La₂Rh [No. 166], (0001) biaxial strain, ε = -1.6% by PBEsol => volume 30 A^3/atom